Calculated properties

Electron transport in rhombohedral Li<sub>2</sub>MoO<sub>4</sub> (lithium orthomolybdate) in R-3, no. 148 was studied in r2SCAN + spin-orbit coupling (remark: The electrons are so heavy that they may hop rather than move in bands, which the calculation assumes), where its Seebeck coefficient at 600 K (doping 1e+18 per cm³) equals -871 μV/K, its Seebeck coefficient at 600 K (doping 1e+19 per cm³) equals -672 μV/K, its Seebeck coefficient at 600 K (doping 1e+20 per cm³) equals -474 μV/K and its Seebeck coefficient at 600 K (doping 1e+21 per cm³) equals -277 μV/K.
Within r2SCAN+rVV10, triclinic TeSe<sub>3</sub>O in P1, no. 1 is found to have an isochoric specific heat at 298 K of 0.299 J/(g K).